Computed values

We ran DFT-HSE06 on Mn at an interstitial site (Mn_{i}) in zinc-blende gallium monoarsenide (space group F-43m) (q = +2, spin state 2S = 5) and found that its isotropic on-site force constant of Mn is 6.8 eV/Å².
When Mn on Ga's site in α-Ga2O3 (space group R-3c) (charge +1, 3 unpaired electrons) is calculated with DFT-HSE06, the on-site force constant of Mn along the softest direction is 28.1 eV/Å², the on-site IFC of Mn (intermediate axis) is 30.0 eV/Å² and the on-site spring constant k_max of manganese in the direction of greatest stiffness is 30.0 eV/Å².